[Boltzmann equation in the hybrid HSE06] alpha-CuMoO₄, temperature: 300: mode-averaged phonon linewidth normalized by frequency at 300 K with the HSE06 hybrid functional = 5.9 %, HSE06 coherence fraction κC/(κP + κC) at 300 K = 41 %
[Boltzmann equation in the hybrid HSE06] Cs4Sc2S5 (P-1), temperature: 300 (remark: relaxed again to an a axis 8% longer than its try's): mode-averaged phonon linewidth normalized by frequency at 300 K with the HSE06 hybrid functional = 10.3 %
[Boltzmann equation in the hybrid HSE06] monoclinic CrF₂ (P2₁/c), temperature: 300: mode-averaged phonon linewidth normalized by frequency at 300 K with the HSE06 hybrid functional = 2.9 %, coherence fraction κC/κL at 300 K (HSE06, BTE) = 5.44 %
[Boltzmann equation in the hybrid HSE06] orthorhombic Sn₂Ge₃PI (Fdd2), temperature: 300: mode-averaged phonon linewidth normalized by frequency at 300 K with the HSE06 hybrid functional = 2.3 %, coherence fraction κC/κL at 300 K (HSE06, BTE) = 11.33 %
[Boltzmann equation in the hybrid HSE06] rhombohedral SrPbLa₂Ni₂Ru₂O₁₂ (R3), temperature: 300: mode-averaged phonon linewidth normalized by frequency at 300 K with the HSE06 hybrid functional = 5.7 %, HSE06 coherence fraction κC/(κP + κC) at 300 K = 51 %
[Boltzmann equation in the hybrid HSE06] monoclinic PtVO₄ (C2/m), temperature: 300: mode-averaged phonon linewidth normalized by frequency at 300 K with the HSE06 hybrid functional = 1.1 %, coherence fraction κC/κL at 300 K (HSE06, BTE) = 0.66 %
[Boltzmann equation in the hybrid HSE06] orthorhombic CsVO₃ (Pbcm), temperature: 300 (remark: relaxed again to a b axis 8% longer than its try's): mode-averaged phonon linewidth normalized by frequency at 300 K with the HSE06 hybrid functional = 52.8 %